Simulation summary

| crystal | symmetry | theory | Reuss bulk modulus at 300 K by PBEsol [GPa] |
|---|---|---|---|
| TaZn2 | Fd-3m | PBEsol, Reuss's bound at 300 K | 164.1 |
| Hf2TiN | Amm2 | PBEsol, Reuss's bound at 300 K | 147 |